Computed values

(10-10) rhombohedral AgLiCl2 surface in R-3m, 7.5 Å slab by GGA-PBE => electron affinity 4.01 eV
(110) tetragonal CsRbFCl surface in P4mm, 12.6 Å slab by HSE03 => electron affinity 1.05 eV
(100) orthorhombic TiWO5 surface in Pmn21, 3.8 Å slab by GGA-PBE => electron affinity 4.25 eV
γ-CsPbI3 in Pnma, (010) surface, 7.3 Å film by WC => electron affinity 3.23 eV